α-quartz SiO2(0001) at a coverage of 9.7 F nm⁻², etch step (*O)SiF3 + H2O(g) → *OH + SiF3(OH)(g) (H2O breaking the last Si-O back bond; once the site has reacted with 1 HF), 1.44 nm² slab model by HSE06-D3(BJ)//r2SCAN+rVV10 with a CCSD(T) cluster correction (remark: not checked against measurements) -> E_ads = E(surface + reactant) − E(surface) − E(reactant) -0.27 eV, overall reaction energy (isolated reactants to isolated products) 0.25 eV, ΔE_rxn from isolated reactants to adsorbed products (before desorption) -0.26 eV, desorption energy of the gas-phase product 0.51 eV
ZnGaInO4 [P2/m], defect pair of Mg incorporated on the Zn sublattice and Li incorporated on the Zn sublattice, Ga and Zn ordered in rows, charge +1, spin 1, about Cs symmetry, nucleus: Zn with 4 O at 1.96 to 2.04 Å, 2.04 Å from the atom with the most spin, mean of 2 alike by r2SCAN on HSE06 geometries (remark: the isotropic part lacks core polarization) -> ⁶⁷Zn Fermi contact parameter a -7.11 MHz, ⁶⁷Zn anisotropic hyperfine constant b (A∥ = a + 2b) -0.56 MHz
amorphous oxide with a metal composition of In:Ga:Zn = 3:1:2, Ga atom (bonded to 4 O; 3.47 Å from the defect) at an O vacancy (charge 0; the missing O was bonded to 4 In; nearest metals In at 2.0 Å, In at 2.1 Å, In at 2.2 Å, In at 2.6 Å and Ga at 3.5 Å) by r2SCAN (remark: not checked against measurements; a learned potential made the glass; includes a lasting rearrangement of the glass; with the core hole its sign may differ) -> Ga 1s BE shift (initial state only) vs. mean Ga BE of the defect-free film 0.01 eV, Ga 1s binding energy shift in the initial-state approximation, relative to the same atom without the defect -0.01 eV
crystalline germanium (Fd-3m) with 6.8×10²⁰ cm⁻³ of vanadium impurities occupying 1.56% of the lattice sites, neutral dopants on a regular lattice, r2SCAN cell of the dopant-free crystal, SOC off, L valley used for the CBM by TASK on r2SCAN geometries (remark: not checked against measurements) -> height of the zone-center valley above the bottom of the conduction band in the pure host -0.077 eV, doping-induced shift of the Γ valley relative to the conduction band edge 0.032 eV, undoped-host conduction valley offset from the CBM at 0.81 along Γ→X 0.439 eV, Δ(E_valley − Ec), doped minus undoped, for the CB valley at 0.81 of Γ→X -0.016 eV
ordered ZnSe0.25S0.75 [P-43m], W incorporated on the Zn sublattice, ordered alloy by HSE06 (remark: a charge may not be stable) -> minimum stable charge q_min -1 e
alpha-Al2O3 [R-3c], Ga on Al's site next to Zn on Al's site, charge +1, spin 1, about C1 symmetry, nucleus: Al with 6 O at 1.83 to 1.99 Å, 1.89 Å from the atom with the most spin by r2SCAN on HSE06 geometries (remark: HSE06, which gave the structure, may spread the hole too far; the isotropic part lacks core polarization) -> ²⁷Al Fermi contact coupling A_iso -9.33 MHz, b(²⁷Al) = (A∥ − A_iso)/2 0.46 MHz
gaseous BrF4, name: bromine tetrafluoride by binary-encounter-Bethe (BEB) theory on Hartree-Fock orbitals with an ωB97M-V threshold (remark: this method missed its lab check) -> maximum total EI cross section 6.72 Å²
ferroelectric orthorhombic HfO2, defect pair of Ta incorporated on the Hf sublattice and N incorporated on the O sublattice, charge state +1, 3-fold coordinated O site, C1 symmetry by r2SCAN -> bond length r(N–Ta) in the defect centre 1.997 angstrom, net integrated spin magnetization 1 Bohr magnetons
bare wurtzite ZnO(10-10), Cl atom (bonded to 2 Zn of the surface; Cl-surface Zn 2.20 to 2.52 Å) of the adsorbed product of the step TiCl3* → TiCl2* + Cl* (earlier: TiCl4 dissociates at its bond to Cl), coverage 0.75 per nm² by r2SCAN on r2SCAN+rVV10 geometries (remark: the product may have lower forms) -> ground-state partial charge on Cl from Bader analysis -0.57 e, Q_Bader of Cl (final state, incl. core-hole charge) 0.08 e, Bader electron gain ΔN of the adsorbate in response to core ionization (overestimates the transferred charge) 0.31
Si2H6* → 2 SiH3* on Si-precovered Mo(321) (5.4 Si/nm²), lateral cell area: 1.11 nm² by rev-vdW-DF2 (remark: this method missed its lab check on clean surfaces' barriers; the barrier may be far too high, as the top wasn't joined to the reactant; no saddle, as the path falls straight to the products; further bonds break past the saddle) -> E_max(proposed path) − E(gas-phase reactant) -2.11 eV
interstitial Si near the interface of SiO2 on Si(001) (model 3), 5.4 Å from interface 1 into the Si, q = +2: bonded to 4 Si, q = -1: bonded to 4 Si by TASK (remark: one site in one model; the defect moves or rebonds away from this site; its depth differs with its charge; the same calculation in HSE06 missed its lab check) -> thermodynamic charge-state transition energy (+2/0) from the top of the silicon valence band 0.33 eV
grain-boundary diffusion of W along the (10-12)[1-210] symmetric tilt boundary of hcp Ru by RPBE (remark: the same calculation in r2SCAN missed its lab check) -> energy penalty for substitutional occupancy by W relative to its most stable state there 0.00 eV, energy difference between the substitutional W–vacancy pair on Ru sites and the most stable state of W there 1.53 eV